Calculated properties

| Compound | Symmetry | Case | Functional | Average surface energy [J m-2] | Azimuthally averaged mean surface stress (tensile > 0) [N/m] |
|---|---|---|---|---|---|
| La$_{4}$ZnGa$_{3}$ | I4/mmm | (101) facet, top layer Zn, then La and, on the other side, top layer La, then Ga, La, Ga, La and Ga | DFT (r2SCAN) | 0.97 | 1.1 |
| Zr$_{6}$CN | P-31c | (0001) facet, top layer N, then 3 Zr and, on the other side, top layer 3 Zr, then C | DFT (r2SCAN) | 2.03 | 1.1 |
| Ca$_{2}$Ni$_{4}$ZnP$_{3}$ | P-4m2 | (100) facet, top layer CaNi$_{2}$P$_{2}$, then CaNi$_{2}$ZnP and, on the other side, top layer CaNi$_{2}$ZnP, then CaNi$_{2}$P$_{2}$ | DFT (r2SCAN) | 1.19 | 2.3 |
| Ba$_{4}$InP$_{4}$ | P4$_{2}$/nmc | (001) facet, top layer half a layer of In, then 2 Ba | r2SCAN+rVV10 | 0.66 | 0.6 |